First-principles data

At the rVV10 level, Co1 Fe1 Te4 in P2/m, No. 10 shows a N(E) within ~0.2 eV of EF of 0.813 states/eV per atom, a spin polarization near the Fermi level of -38.47 %, a GH of 21.11 GPa, an E_Hill of 54.74 GPa, a maximum site-projected spin moment of 1.507 Bohr magnetons and a Poisson's ratio (Voigt–Reuss–Hill average) of 0.297. At the DFT-PBEsol level, the (100) surface plane of Mn1 P1 Pd1 in P4/nmm, No. 129 (3.6 Å film) shows a magnetic moment per atom of 1.17 μB/atom. At the DFT-PBEsol level, In1 Pt1 Th1 in P-62m, No. 189 (remark: without LO-TO splitting) shows a highest Γ-point phonon frequency of 170 1/cm. At the DFT-PBEsol level, a neutral strontium-on-barium antisite in ordered Ba0.5Sr0.5 in P63/mmc, No. 194 (36-atom cell) shows a N(E) within ~0.4 eV of EF of 1.512 states/eV per atom. According to r2SCAN+rVV10, CoNiAs in Pnma has a N(E) within ~0.4 eV of EF of 0.581 states/eV per atom. According to TPSS, As1 Hf2 in P4/nmm, No. 129 (remark: doubtful) has a N(E) within ~0.4 eV of EF of 0.545 states/eV per atom. At the SG4 level, the (11-20) surface plane of Cl1 Cs1 F6 in R-3m, No. 166 (14.3 Å film) shows an EA of 4.69 eV. At the HSE12s level, the (100) surface of Sc2Cu2Zn3 in C2/m (4.2 Å film) shows a N(E) within ~0.2 eV of EF of 0.586 states/eV per atom. At the PET-MAD-S 1.6 (machine-learned potential) level, ZrAg5 in P4/mmm shows an elastic tensor component C44 of 55.32 GPa, a Poisson's ratio (Voigt–Reuss–Hill average) of 0.350, a longitudinal wave velocity of the polycrystalline aggregate of 3.700 km/s, a transverse sound velocity vt of the polycrystalline aggregate of 1.778 km/s and an elastic-constant Debye temperature TD of 225.8 K. According to SevenNet-0 (machine-learned potential), Fe3Co8NiPd in Cm has a formation energy per atom of 0.01 eV/atom. According to PET-MAD-S 1.6 (machine-learned potential), Hf2 N4 Nb1 Zr1 in P-6m2, No. 187 has a bulk modulus K of 231 GPa. According to DFT-PBEsol, the (010) surface plane of Ba1 Si1 in Pnma, No. 62 (8.1 Å film) has a mean NN distance of 2.844 Å, a distance between the top and bottom atomic planes of the slab of 6.753 Å and a separation of the closest pair of atoms of 2.347 Å. At the DFT-r2SCAN level, ReGe11N12O6 in P1 shows a maximum site-projected spin moment of 0.444 Bohr magnetons. According to DFT-r2SCAN, BaSrMn2F12 in R-3m (remark: doubtful) has a reciprocal of the direction-averaged inverse hole effective mass of 4.714 m_e. At the SCAN+rVV10 level, a tellurium substitutional on bismuth (site 2 of 2) in Bi2 O6 Pd1 Sr1 in R3, No. 146 (1 in 8) (remark: doubtful: the cells may differ in a second way, such as a distortion that only some of them made, so their differences needn't come from the stated change) shows a calculated widest gap in the density of states around EF of 0.598 eV and a calculated energy separation between the highest filled and lowest empty states of 0.000 eV. At the TM level, Br6 Cd1 Mn2 in C2/m, No. 12 shows a conduction-band effective mass of 1.66 m_e. At the r2SCAN+rVV10 level, the (001) surface plane of Ir1 Li2 Na2 O4 in C2/m, No. 12 (12.0 Å film) shows a calculated band gap Eg of 0.00 eV. At the DFT-r2SCAN level, the (010) surface of CaBiO2Cl in P21/m (8.2 Å film) shows a surface energy γ of 0.59 J m-2. At the N12 level, an arsenic substitutional on selenium (site 1 of 7) in Cd5 Se7 Zn2 in Cm, No. 8 (1 in 21) shows a calculated widest gap in the density of states around EF of 0.360 eV and a calculated energy separation between the highest filled and lowest empty states of 0.000 eV. At the DFT (LDA) level, a slab model of the (110) surface of Cu1 Hf1 Pd1 (about 7 Å thick, with Co for the outermost Cu) shows a WF of 4.56 eV. According to DFT-r2SCAN, a neutral chlorine-site vacancy in Cl6 Fr2 Ni1 in Fm-3m, No. 225 (36-atom cell) has a calculated widest gap in the density of states around EF of 0.737 eV and a calculated energy separation between the highest filled and lowest empty states of 0.737 eV. At the DFT-PBEsol level, an arsenic substitutional on silicon in Ca3 Pt4 Si2 in C2/m, No. 12 (1 in 6) shows a N(E) within ~0.4 eV of EF of 0.466 states/eV per atom. According to DFT-r2SCAN, a neutral As vacancy in GaAlNAs in P2221 (32-atom cell) has a N(E) within ~0.4 eV of EF of 0.134 states/eV per atom. At the DFT-PBEsol level, La3 Zn2 in I4/mmm, No. 139 shows a volume of 26.8 Å3/atom.